Calculated properties

ZnGe₂SiO₅ (P3m1); rev-vdW-DF2; E_f: -1.45 eV atom⁻¹
TaIrAl₂ (I4̄m2), under uniaxial strain of -1.2% in the [110] direction; PBEsol; mean atomic volume: 15.0 Å^3/atom
Ru₃Pt (Pmm2); r²SCAN; computed bandgap: 0.00 eV
InGaS₂, nanosheet; PBE+D3 (remark: doubtful); E_vac − E_VBM: 6.23 eV